We ran scalar-relativistic r2SCAN on a single gas-phase pair of neutral Te and Pt atoms (lowest-lying state found, taken as positive with the positive pole at Pt) and found that its dipole moment μ at an interatomic distance of 0.4 Å is -1.20 D, its dipole moment μ at an interatomic distance of 0.45 Å is 1.91 D, its dipole moment μ at an interatomic distance of 0.5 Å is 1.68 D, its dipole moment μ at an interatomic distance of 0.6 Å is -2.12 D, its dipole moment μ at an interatomic distance of 0.7 Å is -3.35 D and its dipole moment μ at an interatomic distance of 0.8 Å is -3.69 D.

We ran DFT-HSE06 on isolated O adatom on an unsupported TiS3 monolayer (remark: the same atoms are lower as another defect; not checked against measurements) and found that its neutral defect formation energy referenced to O2 gas is -0.17 eV.

When the aqueous [Sn(H2O)6] complex with a net charge of +4 (singlet state, octahedral geometry) is calculated with B3LYP-D4/C-PCM with no outer waters, the O-H bond distance (most positive H) is 0.980 Å, the zero-point vibrational energy is 399.6 kJ/mol and the CN_Sn is 6.

We ran HSE06 on r2SCAN geometries on an extra Al atom in amorphous sp²-bonded BN (q = +1, midgap Fermi level, mean over the most stable site in each supercell) (remark: not checked against measurements; the glass is a bond-switching model) and found that its solution energy (atomic Al reference) is -6.96 eV.

We ran one-shot HSE06 on r2SCAN+rVV10 orbitals and geometries on a free-standing (001) film of 6 cation layers cut from tetragonal (P42/nmc) HfO2 (indexed on a 3.6 × 3.6 × 5.2 Å cell, with 2 × (O replaced by NH) on each face per 25 Å² cell) (remark: this method missed its lab check; it may have no barrier to the lower form; sensitive to the arrangement of H; only metastable; the k-mesh can miss a band edge) and found that its ionisation energy from the bulk band edge (mean of both faces) is 7.16 eV.

When the dissociation of ReCl5 into ReCl4 and Cl in the gas phase is calculated with B2GP-PLYP-D3(BJ)//ωB97X-D3(BJ) (remark: not checked against measurements), the bond dissociation energy (BDE) at 0 K is 2.80 eV.

When H2 adsorbed on AlN(0001), with NH2 on three in four of the top Al atoms and NH3 on the rest, carrying the product of N-H* + Ru(EtCp)2 → N-Ru(EtCp)* + EtCpH (1.00 nm² of surface per supercell) is calculated with transition-state theory on HSE06-D3(BJ)//r2SCAN+rVV10 (remark: not checked against measurements; the polar slab has an unscreened field; the precursor's own reaction is doubtful; the reference surface relaxed to a lower form), the log10 of the rate coefficient for molecular desorption in s⁻¹ at 150 °C is 12.4, the log10 of the rate coefficient for molecular desorption in s⁻¹ at 250 °C is 12.4, the log10 of the rate coefficient for molecular desorption in s⁻¹ at 350 °C is 12.4 and the log10 of the rate coefficient for molecular desorption in s⁻¹ at 450 °C is 12.3.

We ran DFT-HSE06 on a vacancy of Mo beside an adatom of H in free-standing monolayer 2H-MoTe2 (remark: the defect holds the carrier little better than the perfect sheet does; the same atoms are lower as another defect; such values missed their lab check) and found that its (-/2-) CTL above the VBM is 1.59 eV, its (-/2-) CTL below the CBM is -0.02 eV and its Fermi-level position of the -1/-2 charge-state transition, with the vacuum level as zero is -3.63 eV.

When zirconium segregated at the Mo(001)∥TiN(001) coincidence interface (A = 0.79 nm² per solute, coincidence lattice of 8:9 surface meshes, azimuthal rotation 45°, TiN strained by -0.7% and -0.7%) is calculated with DFT-PBEsol (remark: the same calculation in r2SCAN missed its lab check; an idealized interface, with no sites tried inside the TiN), the ΔW_sep per solute atom (Rice-Wang), solute on the Mo fracture surface, negative for embrittlement is 0.15 eV.

When the gas-phase dissociative ionization e⁻ + acnac → CH3CCHC(O)CH3 + NMe⁺ (rearranged) + 2 e⁻ (parent molecule: the neutral radical of the 4-methylamino-3-penten-2-onato ligand) is calculated with CCSD(T)//ωB97X-D3(BJ) (remark: not checked against measurements), the thermodynamic threshold energy at 0 K is 11.64 eV.

When tetrakis(dimethylamido)zirconium adsorbed on a full inhibitor layer of bis(dimethylamino)dimethylsilane (bound by SiMe2(NMe2)2 + H* → SiC4H12N* + C2H7N; 2.1 per nm²) on amorphous SiO2 surface with an OH density of 4.1 nm⁻² (1.45 nm² of surface per supercell) is calculated with HSE06-D3(BJ)//r2SCAN+rVV10 (remark: not checked against measurements; one patch of a glass that a learned potential made; the slab has a lower form), the ΔE_ads for the molecularly adsorbed state (negative = stable) is -0.77 eV.

When a C atom (bonded to 1 C at 1.64 Å and 3 Si at 1.92 to 1.94 Å; 2.1 Å from the defect's centre; 1.3 Å into the 4H-SiC from the interface at the Si face (0001) of 4H-SiC) at a C dangling bond (backed by three C, a C on a Si site of the top layer) with added Cl (charge 0; at the interface at the Si face (0001) of 4H-SiC) in a stack of SiO2/4H-SiC (polar faces, model 4) is calculated with DFT-HSE06 (remark: one small model of the interface), the q_C (IAO, ground state) is -0.80 e.